Q: What does r²SCAN+rVV10 give for the reaction O-[C3H7Cl2Si]* + HfCl4 → O-HfCl3* + [C3H7Cl2Si]Cl* at a full inhibitor layer of trichloro(propyl)silane (bound by Si(nPr)Cl3 + H* → SiC3H7Cl2* + HCl; 2.5 per nm²), less one molecule per cell, on amorphous HfO2 with 6.7×10¹⁴ OH/cm² (1.19 nm² periodic slab model) (remark: not checked against measurements; an unconfirmed saddle; one patch of a glass that a learned potential made)?
A: The transition-state energy referenced to the reactants at infinite separation is -0.44 eV and the transition-state energy relative to the adsorbed state is 1.44 eV.